DFT results

Formula, System, Theory, Remark, Result
gas-phase reaction Hf(CH3)2Cp2 + Si(NH2)4 → Hf(CH3)(NH2)Cp2 + Si(CH3)(NH2)3, second reactant: a molecular model of an amino group; surface modeled: silicon nitride, ωB97M-V//ωB97X-D3(BJ), "not checked against measurements; another of the model's groups binds in the highest saddle, which may lie too low", "ΔH‡ (298 K, singlet path, vs. separated reactants) 84.2 kJ/mol"
"SiH(CH3)3 + SiH4 → CH3Si(CH3)2SiH3 + H2 (silylation, gas phase)", -, CCSD(T)//ωB97X-D3(BJ), not checked against measurements, "ΔH‡ (298 K, singlet path, vs. separated reactants) 315.2 kJ/mol"
the gas-phase reaction CH3CH2OH + Si(CH3)(OSiH3)3 → CH4 + Si(OSiH3)3(OCH2CH3), second reactant: a molecular model of a methyl; surface modeled: a low-k organosilicate, ωB97M-V//ωB97X-D3(BJ), not checked against measurements, "ΔH‡ (298 K, singlet path, vs. separated reactants) 159.2 kJ/mol"
the gas-phase reaction SiCl3(NEtMe) → SiCl3(NHMe) + C2H4, -, r²SCAN-D4//PBE0-D3(BJ), not checked against measurements, "ΔH‡ (298 K), one step 278.6 kJ/mol"
the gas-phase ligand exchange GeCl4 + Al(C2H5)3 → GeCl3CH2CH3 + Al(C2H5)2Cl, -, ωB97M-V//ωB97X-D3(BJ), not checked against measurements, "ΔH‡ (298 K, singlet path, vs. separated reactants) 41.7 kJ/mol"
gas-phase reaction MnCp2 + NH3 → MnCp(NH2) + CpH, -, r²SCAN-D4//PBE0-D3(BJ), not checked against measurements; the saddle lies below the separated products; a ground state's spin is unsure; the barrier from the reactants' complex may be much higher, "enthalpy of activation at 298 K (one step, relative to separated reactants) 49.8 kJ/mol"
gas-phase reaction Sb(OiPr)3 → Sb(OH)(OiPr)2 + propene, -, r²SCAN-D4//PBE0-D3(BJ), not checked against measurements, "ΔH‡ (298 K), one step 219.6 kJ/mol"
gas-phase reaction InH2(tBu) → InH + isobutane, -, r²SCAN-D4//ωB97M-V, not checked against measurements, "ΔH‡ (298 K), one step 160.7 kJ/mol"
gas-phase reaction Ir(MeCp)(cod) → IrH(cod) + cyclo[C(CH2)CHCHCHCH], "cod: 1,5-cyclooctadiene", r²SCAN+rVV10//PBE0-D3(BJ), the same calculation in ωB97M-V missed its lab check on main-group barriers; the saddle lies below the separated products, enthalpy of activation at 298 K for a single step 295.7 kJ/mol
gas-phase reaction Si(CH3)3(OCH3) + cyclo[NHSiH2NHSiH2] → Si(CH3)3(NHSiH2NHSiH2OCH3), second reactant: a molecular model of a silazane ring of two Si; surface modeled: silicon nitride, PW6B95-D3(BJ)//ωB97X-D3(BJ), not checked against measurements; a structure keeps a stray imaginary mode, "ΔH‡ (298 K, singlet path, vs. separated reactants) 41.6 kJ/mol"
gas-phase reaction Al(OEt)3 + H2S → Al(OEt)2(SH) + EtOH, -, ωB97M(2)//PBE0-D3(BJ), not checked against measurements; the saddle lies below the separated products; the reactants first form a complex; the barrier from the reactants' complex may be much higher, "enthalpy of activation at 298 K (one step, relative to separated reactants) -19.7 kJ/mol"
gas-phase reaction Al(CH3CH(CH2)CH3)Br2 → AlHBr2 + CH3C(CH2)CH3, -, PBE0-D3(BJ), the same calculation in ωB97M-V missed its lab check on main-group barriers; the saddle lies below the separated products, enthalpy of activation at 298 K for a single step 108.4 kJ/mol; single-step activation entropy at 298 K and 1 bar -23 J/(mol K)
vapor-phase ligand metathesis of SiH3N(CH3)2 with Al(CH3)2Cl giving SiH2ClN(CH3)2 and AlH(CH3)2, -, ωB97M-V//ωB97X-D3(BJ), not checked against measurements; the saddle lies below the separated products, "ΔH‡ (298 K, singlet path, vs. separated reactants) 39.8 kJ/mol"
gas-phase proton-transfer reaction MoO2F2 + N2H4 → MoO2(NH2NH)F + HF, -, ωB97M-V//ωB97X-D3(BJ), this method missed its lab check on activation energies; the saddle lies below the separated products, "ΔH‡ (298 K, singlet path, vs. separated reactants) 6.3 kJ/mol"
"Ga(CH3)3 + CH3 → Ga(CH2)(CH3)2 + CH4 (abstraction, gas phase)", -, r²SCAN-D4//ωB97X-D3(BJ), the same calculation in ωB97M-V missed its lab check on activation energies, activation enthalpy at 298 K relative to the separated reactants on the doublet surface 32.5 kJ/mol
the gas-phase reaction SnMe3(NEt2) → SnMe3(NHEt) + C2H4, -, r²SCAN-D4//PBE0-D3(BJ), not checked against measurements, "ΔH‡ (298 K), one step 238.6 kJ/mol"
gas-phase oxygen transfer Ru(tmm)(CO)2 + N2O → RuO(tmm)(CO)2 + N2, tmm: trimethylenemethane, PBE0-D3(BJ)//ωB97X-D3(BJ), the same calculation in ωB97M-V missed its lab check on activation energies, "ΔH‡ (298 K, singlet path, vs. separated reactants) 135.1 kJ/mol"
gas-phase reaction MoO2Br2 + Si(OH)(NH2)3 → MoO2(OSi(NH2)3)Br + HBr, second reactant: a molecular model of a silanol on nitride; surface modeled: silicon nitride, ωB97M-V//ωB97X-D3(BJ), "not checked against measurements; another of the model's groups binds in the highest saddle, which may lie too low", "ΔH‡ (298 K, singlet path, vs. separated reactants) -7.7 kJ/mol"
the gas-phase reaction PF3 + NH3 → PF2(NH2) + HF, -, PBE0-D3(BJ), not checked against measurements; the barrier from the reactants' complex may be much higher, "enthalpy of activation at 298 K (one step, relative to separated reactants) 97.5 kJ/mol; single-step activation entropy from isolated reactants at T = 298 K, p = 1 bar -144 J/(mol K)"
the gas-phase protolysis Ru(C2H5)Cp(CO)2 + N2H4 → Ru(NH2NH)Cp(CO)2 + C2H6, -, PW6B95-D3(BJ)//ωB97X-D3(BJ), the same calculation in ωB97M-V missed its lab check on activation energies, "ΔH‡ (298 K, singlet path, vs. separated reactants) 221.8 kJ/mol"
the gas-phase reaction SiH3F → SiHF + H2, -, ωB97M-V//PBE0-D3(BJ), this method missed its lab check on main-group barriers, enthalpy of activation at 298 K for a single step 275.3 kJ/mol
gas-phase reaction GeCl3(NEtMe) → GeHCl3 + MeN=CHMe, -, ωB97M(2)//PBE0-D3(BJ), not checked against measurements, "ΔH‡ (298 K), one step 280.1 kJ/mol"
gas-phase reaction Ru(tmm)(CO)2 + Si(OH)3(Si(OH)3) → Ru(Si(OH)3)2(tmm)(CO)2, "second reactant: a molecular model of an oxygen vacancy, which is an Si-Si bond; surface modeled: silica; tmm: trimethylenemethane", r²SCAN-D4//ωB97X-D3(BJ), not checked against measurements, "ΔH‡ (298 K, singlet path, vs. separated reactants) -30.8 kJ/mol"
gas-phase reaction BEt3 + H2S → BEt2(SH) + C2H6, -, PBE0-D3(BJ), not checked against measurements; the barrier from the reactants' complex may be much higher, "enthalpy of activation at 298 K (one step, relative to separated reactants) 61.5 kJ/mol; single-step activation entropy from isolated reactants at T = 298 K, p = 1 bar -162 J/(mol K)"